DFT results

compound  system  theory  remark  energy of the saddle point relative to the starting site, without zero-point energy [eV]
N diffusion into the Ni/Si-terminated NiSi(010) surface  cell axes with b < a < c, 1.7 N/nm², from the most stable site within the top 2.15 Å to the most stable site 2.15–4.3 Å below the surface  RPBE on rescaled rev-vdW-DF2 geometries  not checked against measurements; a host atom moved far off its site; metastable, as a structure with a displaced host atom lies lower; the saddle leads to a state with a displaced host atom; not the effective barrier, as the route passes a lower minimum that would trap the atom  0.88
out-diffusion of carbon at the (100) face of tungsten  1.2 C atoms/nm², from the lowest-energy site at a depth of 2.15–4.3 Å to the lowest-energy site within 2.15 Å below the surface  BEEF-vdW on rescaled rev-vdW-DF2 geometries  not checked against measurements; not the effective barrier, as the route passes a lower minimum that would trap the atom  1.74
P in-diffusion at Si-terminated C54 TiSi2(111)  axes a < b < c, 1.5 P atoms/nm², from its most stable site up to 2.15 Å deep to that 2.15 to 4.3 Å deep  BEEF-vdW on rescaled rev-vdW-DF2 geometries  not checked against measurements; the clean surface is partly reconstructed; a host atom moved far off its site; metastable, as a structure with a displaced host atom lies over 1 eV lower; the saddle leads to a state with a displaced host atom; not the effective barrier, as the route passes a lower minimum that would trap the atom  1.14
diffusion of subsurface N toward the Co/Si-terminated CoSi(100) surface  subsurface (up to 2.15 Å deep) → surface, most stable site of each, for the weakest-bound N at 10.3 atoms/nm² (8/cell), others still adsorbed  r2SCAN+rVV10 on rescaled rev-vdW-DF2 geometries  not checked against measurements; the slab may have a lower magnetic state; metastable, as a structure with a displaced host atom lies lower; a whole plane shifted sideways, so it may depend on the slab's size; the saddle leads to a state with a displaced host atom; not the effective barrier, as the route passes a lower minimum that would trap the atom  0.35